Calculated properties

Q: What does r²SCAN+rVV10//rev-vdW-DF2 give for the isomerization of adsorbed cyclo[SiSiSi] to adsorbed open-chain SiSiSi on the (10-15) surface of ruthenium (remark: not checked against measurements; an adsorbate's atoms are at most weakly bonded to each other)?
A: The surface reaction energy ΔE, each adsorbate in its own cell is -1.00 eV.

Task: estimate the r²SCAN+rVV10//rev-vdW-DF2 result for Al(CH<sub>3</sub>CH(CH<sub>2</sub>)CH<sub>3</sub>)2 → Al(CH<sub>3</sub>CH(CH<sub>2</sub>)CH<sub>3</sub>) + CH<sub>3</sub>CH(CH<sub>2</sub>)CH<sub>3</sub> (all species adsorbed, RhAl(110), Al/Rh termination) (remark: the same calculation in rev-vdW-DF2 missed its lab check).
Answer: activation energy from the adsorbed reactant 0.38 eV

Q: What does harmonic transition-state theory on optB88-vdW//rev-vdW-DF2 give for the reaction Al(CH3CH(CH2)CH3)3* → Al(CH3CH(CH2)CH3)2* + CH3CH(CH2)CH3* on Al-terminated γ-TiAl(110) (remark: the same calculation in rev-vdW-DF2 missed its lab check on barriers)?
A: The log10 of the rate constant of the forward reaction in s⁻¹ at 200 °C is 13.0, the log10 of the rate constant of the forward reaction in s⁻¹ at 300 °C is 13.0, the log10 of the rate constant of the forward reaction in s⁻¹ at 400 °C is 13.0, the log₁₀(k_−1/s⁻¹), reverse step, per site with θ = 1 for each reacting adsorbate, T = 300 °C is 8.2 and the log10 of the reactive sticking coefficient at 300 °C is 0.0.

Q: What does r²SCAN with HSE06 band edges give for interstitial Cl in zinc-blende GaP (space group F-43m) (remark: a lower state may be missing)?
A: The most positive stable charge is 1 e and the minimum stable charge state is -1 e.

Q: What does LC-ωPBE-D3(BJ)/SMD//B3LYP-D4 with no outer waters give for the aqueous conversion of [MoO2(C2H3O2)(C2H4O2)(OH)(H2O)] (distorted octahedral, singlet, ligand bound by 2 carboxyl O, protonated at carboxyl O) to [MoO2(C2H3O2)2] (octahedral, singlet, ligand bound by 4 carboxyl O) (balanced by liquid water; ligand, in any protonation state: acetate) (remark: not checked against measurements)?
A: The standard free energy change ΔG° at 25 °C is 3.3 kJ/mol.

Q: What does r2SCAN give for a Ga atom (neighbours O at 1.88, 1.90, 1.94, 1.97 and 2.19 Å; nearest metal In at 3.12 Å; 3.05 Å from the defect) at an O vacancy holding two H (charge +1; as two H on metals; the missing O was bonded to 1 In and 2 Ga; nearest metals Ga at 1.8 Å, In at 2.4 Å, In at 3.1 Å, Ga at 3.3 Å and Ga at 3.4 Å) in amorphous In-Ga oxide (In:Ga = 1:2) (remark: a learned potential made the glass; this form is never the stable one in HSE06)?
A: The s-orbital spin population in the atom's PAW sphere is -0.001 electrons, the atomic p spin population (PAW sphere) is -0.001 electrons and the d-orbital spin population in the atom's PAW sphere is 0.002 electrons.

Q: What does r²SCAN with semicore states give for a Zn atom (bonded to 4 O at 1.95 to 2.05 Å) (the lower in coupling of 2 such) in amorphous indium-zinc oxide (1:3 In:Zn) (defect-free, quenched sample 4) (remark: such values missed their lab check; a learned potential made the glass)?
A: The C_Q(⁶⁷Zn) is 13.0 MHz.

Q: What does r²SCAN + T-matrix and Boltzmann transport give for P substituting for N in 2H-aluminum nitride (charge +1, 1 unpaired electron, no free-carrier scattering, 1e20 defects/cm³, averaged over directions) (remark: this method missed its lab check on dopants that give free carriers; leaves out scattering by the defect's spin or reorientation)?
A: The κ<sub>L</sub> (300 K, defect mass perturbation only) is 292 W/mK.

Q: What does HSE06+rVV10 on r²SCAN+rVV10 geometries give for single Ru atom on freestanding monolayer 1H-MoS<sub>2</sub> with a top-and-bottom S pair both substituted by O (remark: the same calculation in r2SCAN+rVV10 missed its lab check; a site away from the opening is lower)?
A: The E<sub>sheet</sub> + E<sub>free</sub> atom − E<sub>sheet</sub>+atom at the most stable site is 2.16 eV and the energy of the most strongly bound site measured from the adatom state on the pristine sheet is 0.33 eV.

Task: estimate the PBE0-D3(BJ)//ωB97X-D3(BJ) result for the Cl-loss channel forming Co(OH)⁻ in DEA to gaseous CoCl(OH) (remark: not checked against measurements).
Answer: E<sub>th</sub> (thermochemical, 0 K) 3.32 eV

Q: What does ωB97X-D3(BJ) give for gaseous VBr⁺ (quartet, cation of: vanadium monobromide)?
A: The energy of zero-point vibrations is 0.024 eV and the vibrational frequency (harmonic) is 384 cm⁻¹.

Q: What does PBE0-D3(BJ)/SMD//B3LYP-D4 with 12 explicit outer waters give for the formation of [Ti(C<sub>7</sub>H<sub>5</sub>O<sub>2</sub>)(OH)<sub>3</sub>(H<sub>2</sub>O)<sub>2</sub>] and H<sub>2</sub>O from [Ti(OH)<sub>4</sub>(H<sub>2</sub>O)<sub>2</sub>] and C<sub>7</sub>H<sub>6</sub>O<sub>2</sub> in aqueous solution (ligand, in any protonation state: benzoate) (remark: not checked against measurements, and ωB97M-V/SMD's mean absolute error on binding constants is 1.8 log units)?
A: The log K at 25 °C is 7.2.

Q: What does DD-r²SCAN give for interstitial N in monoclinic HfO2 (space group P21/c) (net spin 1 μB at charge +2 and 0 μB at charge +1)?
A: The mass-weighted lattice relaxation ΔQ between the +2 and +1 charge states is 3.56 amu^½ Å and the largest single-atom relaxation between charge states +2 and +1 is 0.43 Å.

Q: What does scalar-relativistic LDA give for a two-atom system of uncharged F and Pt in free space (lowest electronic state found, relative to the separate atoms) (remark: not checked against measurements)?
A: The interaction potential at an internuclear distance of 0.6 Å is 561.7 eV and the interaction potential at an internuclear distance of 0.7 Å is 314.4 eV.

Q: What does r2SCAN give for an O atom (bonded to 3 In; 2.97 Å from the defect) at an O vacancy holding one H (charge +1; as H on metal; the missing O was bonded to 3 In; nearest metals In at 2.1 Å, In at 2.3 Å, In at 2.5 Å, In at 3.1 Å and In at 3.2 Å) in amorphous indium-zinc oxide (5:1 In:Zn) (remark: not checked against measurements; a learned potential made the glass; without the cell's charged background, about 0.2 eV higher per unit of positive charge; with the core hole its sign may differ)?
A: The initial-state contribution to the O 1s binding energy shift from the average over O atoms in the defect-free film is -0.43 eV and the O 1s binding energy shift in the initial-state approximation, relative to the same atom without the defect is 0.01 eV.

Task: estimate the LAK on r²SCAN geometries result for an O atom (bonded to 3 In and 1 Zn; 3.98 Å from the defect) at interstitial H (charge +1; as a hydroxyl; nearest metals In at 2.4 Å, In at 2.8 Å, Zn at 2.8 Å, In at 2.8 Å and In at 2.9 Å) in amorphous mixed oxide of indium, gallium and zinc in the atomic proportions 3:1:1 (remark: such values missed their lab check; a learned potential made the glass).
Answer: ¹⁷O QCC (C_Q) 2.25 MHz